Computed values

At the rev-vdW-DF2//r2SCAN+rVV10 level, the reaction phenol → OPh* + H* (by O-H scission, opening one of the surface's Si-O bonds) on amorphous SiO$_{2}$ with a methylated surface, used as a model of SiOCH, having 2.8 Si-CH$_{3}$ and 1.4 OH per square nanometer (1.45 nm² cell) (remark: not checked against measurements; one patch of a glass that a learned potential made; the slab may have a lower form) shows an energy of the adsorbed products relative to the separated reactants of -0.61 eV.
According to optB88-vdW//r2SCAN+rVV10, the reaction GaCl3 → GaCl2* + Cl* at a full inhibitor layer of (dimethylamino)trimethylsilane (bound by SiMe3(NMe2) → SiC5H14N* + ½ H2; 2.0 per nm²), less one molecule per cell, on clean (110) facet of Mo (1.54 nm² cell) (remark: not checked against measurements; other bonds change too) has an energy of the adsorbed products relative to the separated reactants of -4.94 eV.
At the r2SCAN+rVV10//rev-vdW-DF2 level, dissociation of adsorbed SiF$_{2}$ into SiF* and F* on Si-terminated NbSi$_{2}$(10$\bar{1}$2) (remark: not checked against measurements) shows a reaction energy for separately adsorbed reactants and products of -0.33 eV.
At the rev-vdW-DF2//r2SCAN+rVV10 level, the etch step (*Ge)GeI3 → *GeI + GeI2(g) (GeI2 leaving) on Ge(111), with one H on each top Ge atom (1.25 nm² cell) (remark: r2SCAN+rVV10 missed its lab check on desorption) shows a ΔE$_{r}$ (final state: separated products) of 0.80 eV and a desorption energy of the gas-phase product of 0.64 eV.